Simulation summary

compound  system  functional  remark  electric quadrupole coupling constant C_Q of the O-17 nucleus [MHz]  EFG tensor asymmetry
amorphous InGaZnO4  O atom (bonded to 2 In and 1 Zn; 2.88 Å from the defect) at an O vacancy holding one H (charge +1; as H on metal; the missing O was bonded to 2 In and 2 Zn; nearest metals Zn at 1.9 Å, In at 2.0 Å, In at 2.4 Å, Zn at 2.5 Å and Zn at 3.8 Å)  r²SCAN  such values missed their lab check; a learned potential made the glass  3.69  0.35